Computed values

Task: estimate the GGA-PBE result for B4PAsSb2 (Pm).
Answer: mass density 5.279 g/cm³, nearest-neighbor distance averaged over all atoms 2.069 Å, a 4.970 Å, b lattice parameter 3.518 Å, cell length c 7.065 Å and β (conventional cell) 90.06 deg

Task: estimate the PBE+D3(BJ) result for Ga3Se2S (Cm).
Answer: mass density 4.714 g/cm³, nearest-neighbor distance averaged over all atoms 2.405 Å, a 15.85 Å, b lattice parameter 3.713 Å, cell length c 11.68 Å and β (conventional cell) 125.1 deg

Task: estimate the GGA-PBE result for B4P2AsSb (R3m).
Answer: mass density 4.507 g/cm³, nearest-neighbor distance averaged over all atoms 2.016 Å, a 3.396 Å, cell length c 33.40 Å and B-site bond length averaged over the 4 nearest neighbours 2.085 Å

Task: estimate the GGA-PBEsol result for NbSiC2 (P63mc).
Answer: mass density 4.944 g/cm³, nearest-neighbor distance averaged over all atoms 1.953 Å, a 3.202 Å, cell length c 10.97 Å and Nb-site bond length averaged over the 4 nearest neighbours 2.074 Å

Task: estimate the GGA-PBE result for Ge2ZrNbO6 (P4/mmm).
Answer: mass density 5.221 g/cm³, nearest-neighbor distance averaged over all atoms 2.174 Å, a 4.079 Å, cell length c 8.132 Å and Nb-site bond length averaged over the 6 nearest neighbours 2.015 Å

Q: What does GGA-PBEsol give for the cobalt palladium silicide Co3Pd2Si10 (C2/m)?
A: The mass density is 5.422 g/cm³, the nearest-neighbor distance averaged over all atoms is 2.300 Å, the a is 6.647 Å, the b lattice parameter is 3.832 Å, the cell length c is 16.28 Å and the β (conventional cell) is 97.98 deg.

Q: What does GGA-PBE give for magnesium silicon nitride (R3m)?
A: The mass density is 3.015 g/cm³, the nearest-neighbor distance averaged over all atoms is 1.794 Å, the a is 3.098 Å, the cell length c is 15.98 Å and the mean distance between the Si site and its first-shell neighbors is 1.645 Å.
Measurements on MgSiN2 (Pna21) find a density of 3.12 g/cm³ (X-ray density, X-ray powder diffraction).

Q: What does GGA-PBE give for the indium gallium aluminum antimonide In2GaAlSb4 (P-4m2)?
A: The mass density is 5.081 g/cm³, the nearest-neighbor distance averaged over all atoms is 2.753 Å, the a is 4.545 Å, the cell length c is 12.87 Å and the Sb-site bond length averaged over the 4 nearest neighbours is 2.786 Å.

Q: What does GGA-PBE give for cubic perovskite SrNbO3 (Pm-3m) (-1% uniaxial strain along [110])?
A: The mass density is 5.677 g/cm³, the nearest-neighbor distance averaged over all atoms is 2.192 Å, the shortest bond length from Sr to its first coordination sphere is 2.844 Å, the longest Sr bond length in the first coordination shell is 2.888 Å and the average transverse strain is 0.336 %.

Task: estimate the r2SCAN+D3(BJ) result for the magnesium tin oxide MgSnO2 (Pmm2) (ordered Pmm2 structure with 75% unlike-atom pairs).
Answer: mass density 4.391 g/cm³, nearest-neighbor distance averaged over all atoms 2.033 Å, a 5.451 Å, b lattice parameter 5.456 Å and cell length c 8.901 Å

Task: estimate the r²SCAN result for silicon carbide (Pmma).
Answer: mass density 3.128 g/cm³, nearest-neighbor distance averaged over all atoms 1.836 Å, a 3.008 Å, b lattice parameter 3.106 Å, cell length c 9.111 Å and mean distance between the Si site and its first-shell neighbors 1.873 Å
Experiment gives SiC (alpha, P63mc) a density of 3.15 g/cm³ (single crystal, whisker, from specific gravity).

Q: What does GGA-PBEsol give for the thallium gold arsenide TlAuAs2 (P4/mmm)?
A: The mass density is 10.31 g/cm³, the nearest-neighbor distance averaged over all atoms is 2.774 Å, the a is 3.572 Å, the cell length c is 6.959 Å and the Au-site bond length averaged over the 8 nearest neighbours is 2.808 Å.

Task: estimate the GGA-PBEsol result for Al2PBi (R3m).
Answer: mass density 4.748 g/cm³, nearest-neighbor distance averaged over all atoms 2.471 Å, a 4.160 Å, cell length c 20.58 Å and P-site bond length averaged over the 4 nearest neighbours 2.459 Å

Task: estimate the r²SCAN result for the zirconium tantalum silicide Zr3TaSi8 (C222).
Answer: mass density 5.892 g/cm³, nearest-neighbor distance averaged over all atoms 2.609 Å, a 8.586 Å, b lattice parameter 8.856 Å, cell length c 5.036 Å and Zr-site bond length averaged over the 10 nearest neighbours 2.811 Å

Task: estimate the PBE+D3(BJ) result for AsVSe4 (P-6m2).
Answer: mass density 5.859 g/cm³, nearest-neighbor distance averaged over all atoms 2.575 Å, a 3.354 Å, cell length c 12.86 Å and As-site bond length averaged over the 6 nearest neighbours 2.650 Å

Task: estimate the GGA-PBE result for the magnesium indium arsenide MgIn2As2 (R-3m).
Answer: mass density 5.206 g/cm³, nearest-neighbor distance averaged over all atoms 2.759 Å, a 4.132 Å, cell length c 26.14 Å and In-site bond length averaged over the 4 nearest neighbours 2.762 Å